Relaxed structures from a DFT study of these cases:
- Ca on Ga's site with added H near the interface of Si3N4 on the polar faces of GaN
- Ca on Ga's site near the interface of Si3N4 on the polar faces of GaN

They can include metastable forms and reference structures, such as a clean host or a free molecule. Learned potentials proposed many of the starting structures, and made any amorphous part.

A periodic cell (CaGa74H21N146Si50, net moment 1 μB), relaxed in r2SCAN:
292
Lattice="11.4786 0 0 -0.4415 11.4701 0 -0.2932 -0.2245 23.9293" pbc="T T T"
H 7.236 10.326 0.008
N 10.161 1.232 0.434
N 0.032 6.631 0.536
N 9.182 4.404 0.677
N 6.989 1.971 0.772
N 3.838 2.718 0.832
N 0.76 3.57 0.829
N 6.13 4.983 0.755
N 2.17 8.862 0.808
N 10.538 9.639 0.762
N 4.301 11.096 0.775
N 1.685 0.442 0.872
N 3.057 5.776 0.875
N 8.302 7.357 0.91
N 5.26 8.081 0.867
N 7.416 10.413 0.997
Ga 8.729 2.504 1.25
Ga 10.129 7.845 1.342
Ga 9.231 10.973 1.313
Ga 6.531 0.283 1.444
Ga 0.384 1.697 1.36
Ga 5.696 3.175 1.408
Ga 10.945 4.877 1.415
Ga 4.765 6.269 1.409
Ga 1.776 7.041 1.357
Ga 0.835 10.169 1.377
Ga 3.392 0.91 1.459
Ga 2.577 4.075 1.466
Ga 7.846 5.563 1.451
Ga 6.995 8.62 1.533
Ga 3.92 9.341 1.482
N 0.357 1.749 3.317
N 8.792 2.513 3.253
N 10.966 4.831 3.325
N 1.7 7.092 3.323
N 10.108 7.852 3.294
N 0.817 10.129 3.34
N 9.221 10.943 3.282
N 6.529 0.208 3.386
N 3.475 0.955 3.394
N 5.654 3.265 3.36
N 2.571 4.011 3.398
N 7.872 5.551 3.362
N 4.812 6.321 3.368
N 6.996 8.617 3.43
N 3.914 9.37 3.393
Ga 1.682 0.459 3.982
Ga 10.089 1.247 3.978
Ga 7.013 2.001 3.964
Ga 3.904 2.741 4.029
Ga 0.802 3.515 3.999
Ga 9.209 4.275 3.98
Ga 6.103 5.035 4.017
Ga 3.026 5.814 3.989
Ga -0.046 6.602 3.996
Ga 8.343 7.341 3.994
Ga 2.13 8.864 4.007
Ga 10.53 9.652 3.983
Ga 7.449 10.429 3.988
Ga 5.233 8.09 4.052
Ga 4.345 11.161 4.055
N 1.693 0.478 5.93
N 10.097 1.251 5.92
N 7.009 1.995 5.926
N 0.815 3.513 5.946
N 9.216 4.288 5.924
N 3.027 5.81 5.943
N -0.044 6.571 5.92
N 8.325 7.346 5.914
N 2.146 8.869 5.937
N 10.532 9.653 5.935
N 7.435 10.417 5.921
N 3.905 2.752 5.97
N 6.113 5.039 5.951
N 5.231 8.099 5.979
N 4.337 11.166 5.991
Ga 6.559 0.212 6.598
Ga 3.444 0.974 6.622
Ga 0.378 1.73 6.619
Ga 8.767 2.504 6.586
Ga 5.676 3.252 6.591
Ga 2.579 4.03 6.601
Ga 10.985 4.795 6.588
Ga 7.884 5.566 6.561
Ga 4.788 6.309 6.6
Ga 1.712 7.094 6.589
Ga 10.098 7.847 6.564
Ga 7.013 8.633 6.569
Ga 3.898 9.373 6.612
Ga 0.84 10.163 6.61
Ga 9.193 10.94 6.586
N 10.068 7.689 8.434
N 8.746 2.549 8.534
N 5.668 3.252 8.541
N 11.01 4.755 8.54
N 7.851 5.558 8.496
N 4.79 6.299 8.548
N 1.724 7.097 8.534
N 7.017 8.637 8.515
N 1.03 10.21 8.503
N 9.063 11.067 8.468
N 6.51 0.219 8.555
N 3.47 1.014 8.575
N 0.392 1.721 8.595
N 2.583 4.032 8.56
N 3.943 9.353 8.55
Ga 9.205 4.328 9.119
Ga -0.057 6.575 9.119
Ga 8.343 7.335 9.104
Ga 5.268 8.089 9.14
Ga 10.058 1.257 9.177
Ga 6.995 1.991 9.176
Ga 3.91 2.776 9.212
Ga 0.841 3.5 9.234
Ga 6.124 5.023 9.153
Ga 3.014 5.816 9.196
Ga 2.174 8.879 9.207
Ga 7.427 10.437 9.167
Ga 4.307 11.155 9.164
Ga 1.744 0.453 9.267
Ca 10.538 9.67 9.39
N 8.376 7.407 11.042
N 10.07 1.254 11.135
N 9.205 4.359 11.053
N 6.152 5.005 11.109
N -0.062 6.673 11.061
N 5.261 8.06 11.085
N 4.287 11.106 11.111
N 6.999 1.972 11.154
N 3.91 2.782 11.181
N 0.836 3.545 11.239
N 3.01 5.82 11.154
N 2.141 8.861 11.192
N 7.46 10.41 11.159
N 1.741 0.449 11.286
Ga 10.967 4.892 11.639
Ga 6.497 0.157 11.703
Ga 8.784 2.575 11.689
Ga 7.886 5.646 11.706
Ga 4.807 6.266 11.7
Ga 7.02 8.608 11.705
Ga 3.936 9.292 11.741
N 10.569 9.8 11.71
Ga 3.515 0.982 11.84
Ga 0.355 1.722 11.845
Ga 5.689 3.238 11.769
Ga 1.674 7.079 11.811
Ga 10.106 7.934 11.819
Ga 2.606 4.066 11.905
Ga 9.14 11.031 11.966
Ga 0.938 10.135 12.102
H 0.206 1.555 13.389
N 6.108 -0.04 13.536
H 3.9 1.168 13.459
N 8.934 2.941 13.555
N 10.8 5.175 13.587
N 8.064 5.755 13.638
N 5.007 6.098 13.608
N 6.99 8.267 13.603
N 9.989 7.744 13.695
N 2.961 4.269 13.818
N 1.409 7.117 13.756
N 4.067 8.666 13.754
N 5.583 3.142 13.863
N 9.011 0.007 13.976
H -0.019 4.491 13.982
N 1.622 9.812 14.013
H 6.557 3.372 14.095
Si 9.148 4.558 14.078
H 4.269 9.608 14.124
Si 8.388 7.388 14.178
Si 5.498 7.611 14.199
Si -0.207 6.795 14.294
Si 4.587 4.639 14.365
Si 5.547 1.3 14.523
H 0.449 2.651 14.462
Si 2.402 8.323 14.501
H 9.315 10.971 14.505
Si 6.945 11.175 14.631
Si 8.806 1.714 14.725
N 0.549 3.387 15.17
N 7.214 1.372 15.273
Si 2.16 3.91 15.292
Si 0.901 10.581 15.279
N 1.511 0.794 15.51
N 10.672 10.625 15.693
N 9.203 4.324 15.751
N 4.636 0.44 15.896
N 10.08 1.829 15.923
N 3.351 2.739 15.853
N 5.692 7.635 15.915
N 8.46 7.835 15.882
N 6.581 10.162 15.935
N -0.378 6.764 16.042
N 4.722 4.818 16.096
Si 10.605 3.45 16.183
N 2.807 8.021 16.193
Si -0.118 0.791 16.282
Si 3.013 1.16 16.273
H 9.04 5.116 16.358
N 1.957 5.249 16.416
Si 7.034 8.577 16.452
Si 9.808 7.569 16.91
Si 4.381 7.917 16.915
N 1.29 10.023 16.925
Si 5.263 10.856 16.917
H 6.407 2.025 17.044
Si 4.548 3.328 16.984
Si 3.46 5.385 17.212
Si 0.5 5.736 17.177
Si -0.365 10.188 17.315
N 4.248 9.567 17.541
N 11.073 4.193 17.626
Si 2.512 9.153 17.617
N 5.693 2.334 17.713
H 6.816 6.034 17.842
N 2.589 1.345 17.924
N -0.149 0.309 18.011
N 10.305 8.901 17.953
N 9.402 6.421 18.105
N 4.078 6.683 18.114
N 6.855 0.107 18.175
N 3.501 3.984 18.196
N 7.082 8.755 18.163
H 2.012 0.614 18.314
H 8.743 2.126 18.649
N 0.61 6.73 18.609
Si 7.929 5.98 18.802
Si 2.67 2.717 18.938
Si 7.371 10.347 18.885
N 9.635 2.192 19.133
Si 10.06 3.871 19.062
Si 5.918 1.258 19.152
N 8.355 4.413 19.341
N 2.114 8.833 19.35
Si 10.357 0.672 19.425
Si 10.569 6.498 19.389
N 8.978 10.657 19.511
Si 6.504 8.114 19.729
Si 10.111 9.283 19.654
Si 4.284 6.266 19.836
N 4.977 -0.077 19.953
N 1.299 3.015 19.968
Si 1.611 7.254 19.956
N 3.81 2.289 20.121
N 10.93 4.961 20.087
N 5.431 4.888 20.166
N 2.573 5.844 20.281
N 7.5 6.849 20.255
N 9.904 7.759 20.331
N 4.897 7.912 20.285
N 6.639 9.745 20.323
N 6.398 2.461 20.366
Si 7.116 4.022 20.438
N 2.141 0.308 20.505
Si 1.129 4.641 20.617
N -0.026 9.877 20.606
Si 1.719 10.052 20.588
Si 3.774 0.729 20.794
Si 4.895 3.356 20.754
Si 4.782 9.727 20.808
N 10.988 0.923 21.138
Si 1.127 1.583 21.053
H -0.386 10.693 21.118
Si 8.695 7.363 21.477
H 0.172 8.223 21.53
N 0.712 7.358 21.572
N 3.138 9.87 21.682
Si 7.262 10.089 21.919
N 8.361 0.281 22.146
N 7.363 4.291 22.172
N 0.782 4.821 22.327
N 8.207 8.741 22.321
N 4.512 3.634 22.409
N 9.548 6.016 22.362
N 5.531 10.142 22.407
H 7.563 0.817 22.51
N 4.076 0.934 22.47
Si 9.8 1.253 22.5
N 1.669 2.282 22.542
N 10.121 3.029 22.513
H 5.495 6.114 22.553
Si -0.162 6.23 22.652
Si 8.968 4.389 22.835
Si 5.787 4.718 22.938
Si 3.429 2.4 23.043
Si 0.375 3.343 23.04
Si 4.054 10.825 22.959
H 1.936 8.635 23.716
H 10.165 9.396 23.671
H 7.958 7.284 23.829
H 5 7.909 23.777

A periodic cell (CaGa74H21N146Si50, charge -1), relaxed in r2SCAN:
292
Lattice="11.4786 0 0 -0.4415 11.4701 0 -0.2932 -0.2245 23.9293" pbc="T T T"
H 7.243 10.327 0.012
N 10.162 1.234 0.438
N 0.035 6.631 0.54
N 9.185 4.406 0.679
N 1.689 0.434 0.822
N 6.993 1.971 0.778
N 3.84 2.718 0.835
N 0.765 3.569 0.831
N 6.133 4.983 0.759
N 3.063 5.777 0.841
N 2.171 8.861 0.817
N 10.541 9.639 0.771
N 4.304 11.096 0.778
N 8.307 7.358 0.915
N 5.263 8.08 0.874
N 7.419 10.413 1.001
Ga 8.735 2.503 1.251
Ga 10.137 7.847 1.346
Ga 9.236 10.974 1.316
Ga 6.53 0.283 1.445
Ga 0.408 1.681 1.352
Ga 5.694 3.174 1.408
Ga 10.951 4.874 1.415
Ga 4.753 6.265 1.409
Ga 1.792 7.032 1.353
Ga 0.844 10.186 1.381
Ga 3.372 0.905 1.452
Ga 2.587 4.093 1.462
Ga 7.848 5.564 1.453
Ga 6.997 8.62 1.536
Ga 3.92 9.341 1.484
N 0.36 1.75 3.317
N 8.794 2.514 3.257
N 10.969 4.833 3.326
N 1.702 7.093 3.327
N 10.11 7.853 3.299
N 0.818 10.129 3.349
N 9.223 10.944 3.287
N 6.531 0.209 3.389
N 3.478 0.956 3.393
N 5.657 3.266 3.362
N 2.574 4.011 3.399
N 7.875 5.552 3.365
N 4.817 6.323 3.374
N 6.999 8.619 3.433
N 3.917 9.371 3.397
Ga 1.684 0.46 3.98
Ga 10.095 1.25 3.978
Ga 7.015 2.003 3.963
Ga 3.903 2.741 4.026
Ga 0.807 3.513 3.997
Ga 9.213 4.277 3.981
Ga 6.104 5.037 4.018
Ga 3.028 5.814 3.985
Ga -0.041 6.603 3.997
Ga 8.346 7.342 3.996
Ga 2.129 8.864 4.008
Ga 10.536 9.654 3.986
Ga 7.452 10.431 3.99
Ga 5.234 8.091 4.053
Ga 4.344 11.164 4.054
N 1.694 0.481 5.932
N 10.098 1.253 5.922
N 7.011 1.997 5.928
N 0.816 3.515 5.947
N 9.218 4.291 5.927
N 3.029 5.812 5.944
N -0.043 6.573 5.923
N 8.327 7.348 5.917
N 2.149 8.871 5.94
N 10.532 9.655 5.941
N 7.436 10.419 5.924
N 3.908 2.754 5.971
N 6.116 5.04 5.954
N 5.234 8.102 5.982
N 4.34 11.168 5.992
Ga 6.56 0.215 6.6
Ga 3.445 0.977 6.623
Ga 0.381 1.734 6.62
Ga 8.769 2.507 6.588
Ga 5.677 3.254 6.592
Ga 2.581 4.033 6.6
Ga 10.988 4.797 6.59
Ga 7.886 5.568 6.563
Ga 4.789 6.311 6.601
Ga 1.715 7.096 6.59
Ga 10.1 7.849 6.568
Ga 7.015 8.635 6.572
Ga 3.9 9.376 6.614
Ga 0.843 10.166 6.611
Ga 9.194 10.943 6.589
N 10.069 7.691 8.437
N 8.747 2.553 8.535
N 5.669 3.256 8.541
N 11.012 4.758 8.542
N 7.852 5.561 8.498
N 4.792 6.303 8.548
N 1.724 7.101 8.535
N 7.019 8.641 8.518
N 1.033 10.214 8.504
N 9.063 11.071 8.471
N 6.511 0.223 8.558
N 3.472 1.018 8.575
N 0.393 1.725 8.596
N 2.584 4.036 8.559
N 3.945 9.357 8.552
Ga 9.207 4.332 9.123
Ga -0.055 6.579 9.123
Ga 8.345 7.338 9.109
Ga 5.269 8.092 9.143
Ga 10.059 1.261 9.18
Ga 6.995 1.996 9.18
Ga 3.911 2.78 9.216
Ga 0.843 3.504 9.238
Ga 6.124 5.027 9.156
Ga 3.015 5.82 9.198
Ga 2.176 8.883 9.211
Ga 7.428 10.441 9.173
Ga 4.308 11.159 9.168
Ga 1.746 0.457 9.269
Ca 10.541 9.673 9.39
N 8.377 7.412 11.045
N 10.069 1.258 11.137
N 9.206 4.364 11.055
N 6.152 5.01 11.109
N 3.009 5.826 11.15
N -0.061 6.678 11.064
N 5.262 8.065 11.086
N 4.288 11.111 11.114
N 6.999 1.978 11.156
N 3.91 2.788 11.179
N 0.835 3.55 11.238
N 2.142 8.866 11.194
N 7.459 10.415 11.164
N 1.743 0.455 11.285
Ga 10.969 4.897 11.644
Ga 6.495 0.164 11.709
Ga 8.784 2.58 11.692
Ga 7.885 5.651 11.713
Ga 4.804 6.271 11.706
Ga 7.02 8.611 11.711
Ga 3.937 9.297 11.747
N 10.571 9.807 11.706
Ga 3.515 0.992 11.844
Ga 0.357 1.727 11.846
Ga 5.686 3.244 11.776
Ga 1.676 7.083 11.817
Ga 10.108 7.942 11.827
Ga 2.604 4.075 11.922
Ga 9.141 11.035 11.969
Ga 0.94 10.141 12.106
H 0.208 1.548 13.388
N 6.103 -0.026 13.541
H 3.892 1.173 13.461
N 8.941 2.944 13.556
N 10.805 5.181 13.59
N 8.068 5.755 13.64
N 5.007 6.105 13.606
N 6.993 8.27 13.606
N 9.991 7.758 13.703
N 2.947 4.271 13.806
N 1.405 7.135 13.755
N 4.07 8.674 13.755
N 5.578 3.15 13.857
N 9.006 0.013 13.979
H -0.01 4.501 13.987
N 1.63 9.829 14.014
H 6.547 3.387 14.099
Si 9.152 4.563 14.079
H 4.272 9.615 14.128
Si 8.393 7.388 14.177
Si 5.5 7.608 14.198
Si -0.205 6.807 14.294
Si 4.557 4.647 14.352
Si 5.535 1.313 14.532
H 0.446 2.646 14.462
Si 2.401 8.331 14.5
H 9.308 10.975 14.509
Si 6.939 11.186 14.636
Si 8.805 1.721 14.729
N 0.553 3.381 15.17
N 7.211 1.382 15.278
Si 2.175 3.894 15.272
Si 0.903 10.589 15.282
N 1.51 0.799 15.52
N 10.673 10.628 15.695
N 3.368 2.722 15.85
N 9.208 4.325 15.751
N 4.636 0.431 15.906
N 10.079 1.83 15.927
N 5.692 7.639 15.915
N 8.46 7.834 15.884
N 6.582 10.166 15.937
N -0.377 6.767 16.043
N 4.71 4.82 16.088
Si 10.611 3.45 16.181
N 2.806 8.026 16.192
Si -0.117 0.795 16.287
Si 3.014 1.162 16.287
H 9.046 5.115 16.359
N 1.955 5.238 16.41
Si 7.034 8.579 16.45
Si 9.809 7.57 16.91
Si 4.378 7.915 16.914
N 1.291 10.026 16.928
Si 5.261 10.853 16.921
H 6.404 2.028 17.045
Si 4.54 3.326 16.978
Si 3.454 5.381 17.206
Si 0.505 5.733 17.172
Si -0.364 10.19 17.316
N 4.251 9.563 17.549
N 11.071 4.193 17.626
Si 2.514 9.154 17.617
N 5.694 2.34 17.716
H 6.814 6.038 17.843
N 2.588 1.342 17.936
N -0.152 0.309 18.015
N 10.306 8.903 17.954
N 9.401 6.423 18.105
N 4.073 6.681 18.111
N 6.857 0.109 18.177
N 3.503 3.988 18.201
N 7.084 8.757 18.163
H 2.033 0.605 18.344
H 8.747 2.125 18.642
N 0.611 6.73 18.608
Si 7.928 5.981 18.802
Si 2.671 2.722 18.938
Si 7.371 10.349 18.886
Si 5.918 1.263 19.149
N 9.634 2.193 19.136
Si 10.059 3.873 19.06
N 8.353 4.414 19.339
Si 10.358 0.674 19.429
Si 10.569 6.499 19.387
N 2.112 8.834 19.352
N 8.978 10.659 19.515
Si 6.503 8.116 19.727
Si 10.111 9.284 19.655
Si 4.281 6.264 19.832
N 4.976 -0.073 19.953
N 1.294 3.018 19.964
Si 1.61 7.255 19.957
N 3.806 2.295 20.129
N 10.925 4.962 20.086
N 5.432 4.891 20.169
N 2.571 5.847 20.283
N 7.5 6.852 20.255
N 9.904 7.76 20.33
N 4.896 7.912 20.283
N 6.638 9.746 20.324
N 6.397 2.463 20.368
Si 7.115 4.025 20.439
N 2.142 0.309 20.513
Si 1.124 4.642 20.617
N -0.027 9.88 20.608
Si 1.719 10.054 20.592
Si 3.775 0.734 20.797
Si 4.895 3.358 20.756
Si 4.781 9.73 20.808
N 10.989 0.926 21.141
Si 1.13 1.589 21.056
H -0.385 10.696 21.12
Si 8.695 7.364 21.477
H 0.171 8.226 21.531
N 0.709 7.36 21.572
N 3.139 9.87 21.684
Si 7.261 10.09 21.92
N 8.363 0.281 22.147
N 7.365 4.292 22.174
N 0.775 4.824 22.324
N 8.206 8.742 22.321
N 4.518 3.633 22.412
N 9.547 6.019 22.364
N 5.531 10.145 22.407
H 7.565 0.817 22.511
N 4.08 0.936 22.472
Si 9.804 1.254 22.506
N 1.677 2.297 22.535
N 10.123 3.03 22.516
H 5.501 6.115 22.556
Si -0.161 6.232 22.656
Si 8.971 4.39 22.837
Si 5.788 4.718 22.942
Si 3.429 2.403 23.046
Si 0.382 3.348 23.043
Si 4.053 10.827 22.963
H 1.936 8.639 23.725
H 10.177 9.4 23.679
H 7.964 7.284 23.834
H 5 7.906 23.783

A periodic cell (CaGa74H21N146Si50, charge -1), relaxed in HSE06:
292
Lattice="11.4786 0 0 -0.4415 11.4701 0 -0.2932 -0.2245 23.9293" pbc="T T T"
H 7.239 10.322 0.011
N 10.163 1.232 0.437
N 0.031 6.63 0.532
N 9.185 4.405 0.674
N 1.689 0.432 0.84
N 6.994 1.968 0.796
N 3.84 2.716 0.831
N 0.765 3.567 0.825
N 6.133 4.981 0.754
N 2.169 8.86 0.823
N 10.54 9.637 0.778
N 4.305 11.09 0.771
N 3.061 5.775 0.859
N 8.308 7.358 0.915
N 5.263 8.078 0.88
N 7.418 10.409 0.998
Ga 8.736 2.502 1.251
Ga 10.137 7.845 1.349
Ga 9.234 10.971 1.318
Ga 6.53 0.277 1.448
Ga 3.376 0.903 1.449
Ga 0.408 1.681 1.353
Ga 5.694 3.173 1.407
Ga 10.952 4.873 1.408
Ga 7.847 5.563 1.449
Ga 4.753 6.263 1.412
Ga 1.788 7.03 1.354
Ga 0.842 10.184 1.39
Ga 2.585 4.087 1.462
Ga 6.998 8.617 1.54
Ga 3.92 9.338 1.486
N 0.358 1.748 3.317
N 8.795 2.513 3.257
N 10.968 4.83 3.321
N 1.699 7.09 3.328
N 10.109 7.849 3.302
N 9.221 10.942 3.289
N 6.53 0.204 3.39
N 3.479 0.953 3.391
N 5.656 3.265 3.361
N 2.572 4.005 3.399
N 7.875 5.549 3.362
N 4.817 6.32 3.376
N 6.999 8.616 3.436
N 3.916 9.368 3.398
N 0.817 10.125 3.355
Ga 1.684 0.459 3.976
Ga 10.094 1.247 3.978
Ga 7.014 2 3.96
Ga 3.903 2.738 4.026
Ga 0.804 3.511 3.996
Ga 9.212 4.274 3.979
Ga 6.104 5.034 4.018
Ga 3.026 5.81 3.981
Ga -0.043 6.599 3.998
Ga 8.345 7.338 3.997
Ga 2.128 8.86 4.009
Ga 10.533 9.651 3.989
Ga 7.45 10.428 3.993
Ga 5.234 8.088 4.055
Ga 4.343 11.161 4.055
N 1.694 0.478 5.929
N 10.096 1.249 5.923
N 7.009 1.993 5.926
N 0.814 3.513 5.946
N 9.217 4.287 5.925
N 3.028 5.808 5.942
N -0.045 6.569 5.924
N 8.325 7.343 5.919
N 2.148 8.866 5.941
N 10.53 9.652 5.943
N 7.435 10.415 5.926
N 3.906 2.75 5.97
N 6.115 5.037 5.954
N 5.233 8.098 5.984
N 4.339 11.164 5.993
Ga 6.558 0.211 6.599
Ga 3.444 0.973 6.621
Ga 0.38 1.73 6.617
Ga 8.767 2.503 6.585
Ga 5.676 3.25 6.591
Ga 2.579 4.029 6.598
Ga 10.986 4.793 6.59
Ga 7.884 5.564 6.564
Ga 4.787 6.306 6.599
Ga 1.713 7.091 6.589
Ga 10.099 7.845 6.569
Ga 7.013 8.631 6.574
Ga 3.899 9.372 6.615
Ga 0.843 10.162 6.607
Ga 9.192 10.939 6.591
N 10.066 7.688 8.44
N 8.743 2.549 8.533
N 5.667 3.252 8.54
N 11.008 4.754 8.541
N 7.85 5.556 8.499
N 4.79 6.297 8.548
N 1.722 7.095 8.534
N 7.017 8.636 8.521
N 1.031 10.209 8.5
N 9.06 11.065 8.473
N 6.509 0.218 8.558
N 3.472 1.012 8.573
N 0.39 1.721 8.593
N 2.582 4.031 8.556
N 3.945 9.352 8.553
Ga 9.204 4.327 9.123
Ga -0.058 6.573 9.122
Ga 8.342 7.332 9.11
Ga 5.266 8.086 9.143
Ga 10.056 1.258 9.176
Ga 6.993 1.992 9.178
Ga 3.909 2.775 9.213
Ga 0.841 3.5 9.234
Ga 6.121 5.021 9.156
Ga 3.013 5.814 9.198
Ga 2.174 8.878 9.207
Ga 7.424 10.437 9.174
Ga 4.308 11.153 9.169
Ga 1.745 0.451 9.264
Ca 10.542 9.671 9.385
N 8.372 7.404 11.046
N 10.065 1.253 11.134
N 9.204 4.357 11.056
N 6.149 5.001 11.11
N -0.065 6.67 11.064
N 5.26 8.057 11.088
N 4.287 11.103 11.115
N 6.996 1.974 11.154
N 3.905 2.78 11.175
N 0.834 3.545 11.234
N 3.006 5.821 11.15
N 2.139 8.86 11.191
N 7.453 10.41 11.169
N 1.737 0.445 11.273
Ga 10.967 4.89 11.643
Ga 6.49 0.162 11.712
Ga 8.781 2.574 11.69
Ga 7.883 5.643 11.712
Ga 4.802 6.262 11.707
Ga 7.017 8.603 11.712
Ga 3.932 9.288 11.741
N 10.565 9.797 11.701
Ga 3.507 0.982 11.846
Ga 0.355 1.72 11.834
Ga 5.678 3.234 11.772
Ga 1.672 7.078 11.815
Ga 10.103 7.932 11.827
Ga 2.604 4.069 11.919
Ga 9.139 11.03 11.965
Ga 0.935 10.135 12.1
H 0.203 1.54 13.383
N 6.109 0.001 13.55
H 3.838 1.154 13.453
N 8.941 2.94 13.555
N 10.807 5.174 13.59
N 8.07 5.746 13.639
N 5.01 6.091 13.608
N 6.989 8.257 13.608
N 9.984 7.747 13.702
N 2.945 4.272 13.807
N 1.397 7.136 13.754
N 4.065 8.663 13.753
N 5.573 3.136 13.869
N 9.008 0.016 13.985
H -0.012 4.497 13.992
N 1.625 9.825 14.013
H 6.54 3.383 14.101
Si 9.158 4.558 14.074
H 4.269 9.6 14.128
Si 8.388 7.376 14.178
Si 5.495 7.597 14.197
Si -0.211 6.801 14.292
Si 4.55 4.638 14.357
H 0.46 2.638 14.476
Si 2.396 8.329 14.498
H 9.309 10.982 14.516
Si 5.564 1.328 14.557
Si 6.943 11.193 14.642
Si 8.817 1.723 14.733
N 0.56 3.379 15.174
N 7.226 1.385 15.295
Si 2.178 3.901 15.277
Si 0.909 10.588 15.284
N 1.517 0.797 15.525
N 9.213 4.317 15.745
N 10.681 10.633 15.694
N 4.646 0.449 15.908
N 10.092 1.831 15.925
N 3.369 2.729 15.85
N 5.689 7.638 15.912
N 8.455 7.828 15.884
N 6.582 10.168 15.936
N -0.384 6.762 16.04
N 4.7 4.821 16.093
Si 10.617 3.45 16.178
N 2.805 8.025 16.192
Si -0.105 0.795 16.287
Si 3.02 1.169 16.287
H 9.048 5.105 16.355
N 1.949 5.239 16.417
Si 7.031 8.579 16.444
Si 9.806 7.566 16.908
Si 4.379 7.918 16.911
N 1.291 10.025 16.926
Si 5.264 10.858 16.921
Si 4.533 3.329 16.983
H 6.396 2.025 17.051
Si 3.448 5.384 17.208
Si 0.495 5.732 17.172
Si -0.363 10.191 17.314
N 4.247 9.567 17.536
N 11.067 4.199 17.624
Si 2.514 9.151 17.61
N 5.684 2.338 17.717
H 6.814 6.045 17.847
N 2.588 1.35 17.932
N 10.304 8.902 17.946
N -0.149 0.308 18.013
N 9.404 6.42 18.105
N 4.069 6.686 18.11
N 6.845 0.112 18.177
N 3.504 3.993 18.208
N 7.079 8.761 18.159
H 2.032 0.614 18.338
N 0.607 6.732 18.603
H 8.74 2.133 18.676
Si 7.931 5.985 18.803
Si 2.676 2.722 18.941
Si 7.365 10.352 18.88
Si 5.903 1.269 19.15
N 9.645 2.199 19.132
Si 10.061 3.88 19.057
N 8.355 4.418 19.342
N 2.115 8.832 19.344
Si 10.363 0.677 19.426
Si 10.571 6.503 19.387
N 8.976 10.663 19.504
Si 10.108 9.288 19.643
Si 6.502 8.118 19.721
Si 4.28 6.267 19.827
Si 1.607 7.254 19.947
N 4.978 -0.075 19.952
N 1.303 3.023 19.967
N 3.816 2.284 20.123
N 10.93 4.966 20.083
N 5.43 4.894 20.177
N 2.569 5.85 20.278
N 7.498 6.853 20.252
N 9.899 7.766 20.326
N 4.897 7.916 20.276
N 6.638 9.747 20.318
N 6.397 2.472 20.36
Si 7.111 4.036 20.438
N 2.14 0.311 20.504
Si 1.127 4.649 20.614
N -0.024 9.882 20.59
Si 1.721 10.055 20.577
Si 3.774 0.723 20.799
Si 4.897 3.355 20.755
Si 4.784 9.735 20.801
N 10.993 0.927 21.14
Si 1.133 1.594 21.052
H -0.38 10.698 21.101
Si 8.692 7.364 21.471
H 0.155 8.214 21.502
N 0.698 7.354 21.553
N 3.143 9.883 21.668
Si 7.264 10.087 21.914
N 8.371 0.273 22.15
N 7.365 4.293 22.171
N 0.774 4.824 22.32
N 8.199 8.736 22.317
N 4.519 3.626 22.41
N 9.544 6.018 22.357
N 5.532 10.145 22.397
H 7.572 0.812 22.5
N 4.075 0.933 22.471
Si 9.809 1.251 22.509
N 1.678 2.298 22.532
N 10.124 3.026 22.517
H 5.492 6.108 22.553
Si -0.168 6.227 22.645
Si 8.971 4.388 22.834
Si 5.787 4.713 22.937
Si 3.428 2.401 23.042
Si 0.38 3.346 23.038
Si 4.056 10.826 22.956
H 1.932 8.641 23.734
H 10.178 9.398 23.689
H 7.969 7.288 23.836
H 5.003 7.902 23.791
